Calculated properties

Y4Pt4SnGe3 (P-43m, #215) by DFT (LDA) (remark: doubtful: it includes the strain energy of another functional's geometry) -> E_mix (ref. YPtSn and YPtGe, both F-43m) 9.954 meV per atom